Computed values

hydrogenated amorphous silicon carbonitride (SiCN:H) with 39% H (modelled as Si36N22C28H54), one HCl molecule, at one cell's lowest site, centred 2.37 Å from the nearest atom of the undisturbed glass, closest contact H to N 2.00 Å, at rest | r²SCAN+rVV10 (remark: the glass is a bond-switching model; for the intact gas, which may also react with the glass) | harmonic vibrational frequency of the guest's highest mode with the glass atoms frozen 2310 cm^-1 | ω_harm of the guest (2nd highest mode, fixed host) 690 cm^-1 | harmonic wavenumber ν̃ of the 3rd highest guest mode in a rigid glass matrix 620 cm^-1 | 4th highest harmonic vibrational wavenumber of the guest in the rigid glass 150 cm^-1 | 5th highest harmonic vibrational wavenumber of the guest in the rigid glass 100 cm^-1 | 6th highest harmonic vibrational wavenumber of the guest in the rigid glass 80 cm^-1